Within rev-vdW-DF2, MoCl5* on Cl-precovered Mo(321), 7.2 Cl nm⁻² (periodic surface cell of 1.11 square nanometres) (remark: the layer rearranges into a higher form than its reference, and a lower one may exist) is found to have a shortest bond from adsorbate Mo to surface Mo of 2.78 Å, a shortest bond from adsorbate Cl to surface Mo of 2.45 Å and a longest Mo-Cl bond length within the adsorbate of 2.63 Å.